Simulation summary

Q: What does rev-vdW-DF2 give for the reaction H2* → 2 H* on Ru(10-15) precovered with 2.4 Me-amd per nm² (1.69 nm² cell, Me-amd: N,N'-dimethylacetamidinate)?
A: The transition-state H–H bond length for the bond being broken is 1.10 Å, the transition-state imaginary-mode wavenumber with immobile slab atoms, sign dropped is 618 cm-1, the net Bader charge of the adsorbate at the transition state is -0.17 e and the ZPVE correction to the forward barrier height is -0.03 eV.

Task: estimate the rev-vdW-DF2 result for H2 dissociation (H2* → 2 H*) on Mo(321) with 9.0 preadsorbed CO per nm² (1.11 nm² cell) (remark: the layer has a lower arrangement that the search missed; the search may have missed a lower arrangement of the layer).
Answer: transition-state H–H bond length for the bond being broken 1.22 Å, transition-state imaginary-mode wavenumber with immobile slab atoms, sign dropped 815 cm-1, net Bader charge of the adsorbate at the transition state -0.32 e and ZPVE correction to the forward barrier height -0.10 eV